First-principles data

[DFT-HSE06] Ir₄Rh₅ (I4/mmm): calculated band gap = 0.00 eV
[rev-vdW-DF2] CuNiO₂ (I4₁22): calculated band gap = 0.00 eV [measured: CuNiO2 (phase not stated): band gap = 2.4 eV (sol-gel film on p-Si)]
[DFT-HSE06] ZrPdSb (Pnma): calculated band gap = 0.00 eV
[LAK] PtPdNi₂Si₃Ge (Pm): calculated band gap = 0.00 eV